r²SCAN ΔSCF on r²SCAN+rVV10 geometries gives an N atom (bonded to 2 H and C, and to Ti of the surface) of intact adsorbed BuNH2 on bare TiN(100) (coverage 0.86 per nm²) (remark: not checked against measurements) an initial-state part of the N 1s shift (relative to N bonded to 2 H and C in gaseous BuNH2, after adding the adsorbate-free surface's work function) of 1.51 eV.